Within HISS, Re3PtFe4 [Fmm2, #42] (remark: doubtful: it includes the strain energy of another functional's geometry) is found to have an energy of mixing from ReFe and PtFe in the Pmma structure of 421.1 meV/atom.